Calculated properties

When the (0001) face of apatite-type Ba2La3Si3O12F (terminated by half a plane of Ba, with 3 O, La3Si3O6F, 3 O, 2 Ba and 3 O beneath, from the bulk band edges) is calculated with r2SCAN meta-GGA, the IP is 5.70 eV. We ran r2SCAN meta-GGA on the (100) surface of BaY2CuO5 (Pnma) (ending in YO2 over BaO, from the bulk band edges) and found that its IP is 4.01 eV. We ran HSE06 hybrid DFT on the (210) surface of LaCrO3 (Pm-3m) (ending in half a plane of LaO over CrO2, from the bulk band edges) and found that its IP is 4.27 eV. When the (0001) face of 2H-tungsten ditelluride (P63/mmc, No. 194) (Te-terminated, with W beneath, from the bulk band edges) is calculated with HSE06 hybrid DFT, the IP is 4.88 eV.